GaP:Mg (F-43m, N_Mg = 3.9×10²⁰ cm⁻³, 1.56% of Ga sites), neutral dopants in a periodic supercell, undoped r2SCAN lattice parameters, without SOC
functional: DFT (r2SCAN)
remark: not checked against measurements
free holes per dopant: 1

heavily Cd-doped γ-InSe (R3m), [Cd] = 5.3×10²⁰ cm⁻³ (3.12% of In sites), bulk, neutral dopants in a periodic supercell, site with 3 Se and 1 In neighbors below the layer midplane (along z), pristine r2SCAN+rVV10 lattice constants, 3m site symmetry, SOC neglected
functional: HSE06 on r2SCAN+rVV10 geometries
remark: not checked against measurements; another form is close in energy, and other methods may prefer it
free holes per dopant: 1

heavily magnesium-doped SiGe (F-43m, 1.5×10²¹ dopant atoms/cm³ on 6.25% of the germanium sites), non-SOC calculation, ordered alloy host at its undoped r2SCAN lattice constants, periodic neutral impurity array
functional: DFT (r2SCAN)
remark: not checked against measurements; one dopant per cell can't show mixed charge states
free holes per dopant: 2

heavily magnesium-doped GaP (F-43m, 1.5×10²¹ dopant atoms/cm³ on 6.25% of the gallium sites), neutral dopants in a periodic supercell, undoped r2SCAN lattice parameters, without SOC
functional: TASK on r2SCAN geometries
remark: not checked against measurements
free holes per dopant: 1

germanium (space group Fd-3m) substitutionally doped with magnesium to 3.4×10²⁰ atoms/cm³ (0.781 atomic percent), periodic dopants in charge state q = 0, undoped lattice parameters from r2SCAN, w/o SOC, CB edge taken as E_c(L)
functional: DFT (r2SCAN)
remark: not checked against measurements
free holes per dopant: 2

GaP:Be (F-43m, N_Be = 7.7×10²⁰ cm⁻³, 3.12% of Ga sites), neutral dopants in a periodic supercell, undoped r2SCAN lattice parameters, without SOC
functional: DFT (r2SCAN)
remark: not checked against measurements
free holes per dopant: 1

Sb-doped 2H-MoS2 (P63/mmc) with 1% of S sites substituted (3.7×10²⁰ cm⁻³), neutral dopants periodically arranged in the layered bulk, cell fixed to the undoped r2SCAN+rVV10 one, spin-orbit interaction omitted
functional: r2SCAN on r2SCAN+rVV10 geometries
remark: not checked against measurements
free holes per dopant: 1

CdTe (F-43m) with Na on 1.56% of the Cd sites (2.3×10²⁰ cm⁻³), periodic array of neutral dopants, at the undoped r2SCAN+rVV10 lattice, no spin-orbit coupling
functional: TASK on r2SCAN geometries
remark: not checked against measurements
free holes per dopant: 1